Simulation summary

Task: estimate the r2SCAN meta-GGA result for Ag3Sn in Pmmn, orthorhombic (D0a, b < c < a, uniaxial tension along [001], other stresses relaxed) (remark: past the first instability in r2SCAN).
Answer: d(Ag–Ag) (most elongated Ag–Ag bond, tensile strain ε = 17.5%) 3.672 Å, d(Ag–Ag) (most elongated Ag–Ag bond, tensile strain ε = 20%) 3.760 Å, d(Ag–Ag) (most elongated Ag–Ag bond, tensile strain ε = 22.5%) 3.842 Å, d(Ag–Ag) (most elongated Ag–Ag bond, tensile strain ε = 25%) 3.925 Å and d(Ag–Ag) (most elongated Ag–Ag bond, tensile strain ε = 27.5%) 3.990 Å